When ScK₂IO₆ in No. 225 is calculated with r2SCAN meta-GGA, the bulk modulus is 139 GPa.
When CuSrC in No. 14 is calculated with r2SCAN meta-GGA, the E_form is -0.12 eV per atom.
When Zn₉Pd₂Co₂ in No. 217 is calculated with r2SCAN meta-GGA, the V/N is 14.0 Å^3/atom.
We ran PBE0 on AlBO₃ in No. 15 and found that its calculated bandgap energy is 9.40 eV.
We ran r2SCAN meta-GGA on Sr₂Ge₃O₈ in No. 12 and found that its crystallographic density Dx is 5.27 g/cc, its ΔE vs. competing phases is 51 meV atom⁻¹ and its cohesion energy is 5.23 eV per atom.
When the (001) surface plane of CoTa₄N₂ in No. 63 is calculated with r2SCAN meta-GGA, the surface formation energy is 2.50 J/m².
When Fe₄SrO₇ in No. 15 is calculated with r2SCAN+U, the E_form is -1.94 eV per atom.
In experiments on CuMoO4 (P-1), the formation enthalpy is -226.6 kcal/mol. We ran r2SCAN+U on CuMoO4 in C2/c and found that its E_form is -1.50 eV per atom.
When Sr5VSb4 in P1 is calculated with r2SCAN meta-GGA, the max. atomic moment is 1.68 μ_B and the magnitude of the spin polarisation P at the Fermi energy is 21 %.
We ran DFT (PBEsol) on CoMoN2 in P63/mmc and found that its magnetization M is 0.00 Bohr magnetons per atom.
We ran r2SCAN+rVV10 on RuHfCu₂S₅ in No. 82 and found that its crystallographic density Dx is 5.93 g/cc, its ΔE vs. competing phases is 71 meV atom⁻¹ and its DOS(EF) is 0.53 per eV per atom.
When Al₂RhNiMn in No. 107 is calculated with r2SCAN meta-GGA (remark: the magnetic order is undecided), the max. atomic moment is 3.56 μ_B, the magnetization is 0.71 T, the magnitude of the spin polarisation P at the Fermi energy is 33 % and the FM stabilisation energy against the most favourable competing order is 1 meV per magnetic atom.
When AuIn2Bi in P-3m1 is calculated with r2SCAN+rVV10, the bulk modulus is 67 GPa.
When FeRhO₆S in No. 70 is calculated with r2SCAN+U+rVV10, the max. atomic moment is 3.67 μ_B, the magnetization is 0.00 T and the FM stabilisation energy against the most favourable competing order is -33 meV per magnetic atom.
We ran r2SCAN meta-GGA on K₄BN₂Cl in No. 194 and found that its crystallographic density Dx is 1.70 g/cc, its ΔE vs. competing phases is 95 meV atom⁻¹ and its cohesion energy is 3.45 eV per atom.
When Ru₂TiO₇ in No. 14 is calculated with r2SCAN+rVV10, the E_form is -1.76 eV per atom.
When Sc₃LuO₆ in No. 166 is calculated with r2SCAN meta-GGA, the E_form is -3.64 eV per atom.
When AlAgO₂ in No. 157 is calculated with r2SCAN meta-GGA, the E_form is -2.03 eV per atom.
When AlMnF₇ in No. 74 is calculated with r2SCAN meta-GGA, the E_form is -3.12 eV per atom.
When the (10-10) surface of CoIr2 in P63mc is calculated with r2SCAN meta-GGA, the electron work function is 5.27 eV.
We ran r2SCAN meta-GGA on Ga₂Mg₂O₅ in No. 12 and found that its crystallographic density Dx is 4.93 g/cc, its ΔE vs. competing phases is 46 meV atom⁻¹ and its cohesion energy is 5.06 eV per atom.
We ran r2SCAN+rVV10 on TaHfCuTe₅ in No. 11 and found that its crystallographic density Dx is 7.86 g/cc, its ΔE vs. competing phases is 24 meV atom⁻¹, its cohesion energy is 4.51 eV per atom and its DOS(EF) is 0.17 per eV per atom.
When ZrCu₃O₄ in No. 2 is calculated with r2SCAN meta-GGA, the crystallographic density Dx is 6.43 g/cc, the ΔE vs. competing phases is 68 meV atom⁻¹, the cohesion energy is 5.31 eV per atom and the DOS(EF) is 0.08 per eV per atom.
When HfMnBi₂S₆ in No. 14 is calculated with r2SCAN+rVV10, the calculated lowest direct bandgap is 1.10 eV.
We ran r2SCAN meta-GGA on AlNiGe₂ in No. 164 and found that its E_form is -0.31 eV per atom.
When the (231) surface of Fe4Ir in I4/m is calculated with r2SCAN meta-GGA, the electron work function is 4.36 eV.
When Al₄GeC₂ in No. 12 is calculated with r2SCAN meta-GGA, the crystallographic density Dx is 2.96 g/cc, the ΔE vs. competing phases is 136 meV atom⁻¹ and the cohesion energy is 4.79 eV per atom.
We ran HSE06 hybrid DFT on Be₃MgGeB₃P₃O₁₈ in No. 188 and found that its calculated lowest direct bandgap is 7.05 eV, its crystallographic density Dx is 3.00 g/cc and its ΔE vs. competing phases is 48 meV atom⁻¹.
We ran r2SCAN+rVV10 on RuXeF₇ in No. 14 and found that its V/N is 16.3 Å^3/atom.
We ran r2SCAN meta-GGA on InGeO in R-3m and found that its magnetization M is 0.00 Bohr magnetons per atom.
When TiMoFeRu3GaGe in P4/nmm is calculated with r2SCAN meta-GGA, the crystallographic density Dx is 9.86 g/cc, the ΔE vs. competing phases is 143 meV atom⁻¹, the cohesion energy is 5.42 eV per atom and the DOS(EF) is 0.23 per eV per atom.
When Sn₃InLiK₄ in No. 9 is calculated with r2SCAN meta-GGA, the V/N is 37.0 Å^3/atom.